H₂O(ads) on Ru(0001) at a preadsorbed 1,5-COD coverage of 1.3 nm⁻², 1.59 nm² cell, cod: 1,5-cyclooctadiene by optB88-vdW//rev-vdW-DF2 (remark: the same calculation in rev-vdW-DF2 missed its lab check on clean surfaces; the clean surface's cell may differ in width) → change in adsorption energy relative to the clean surface (positive = weaker binding) 0.09 eV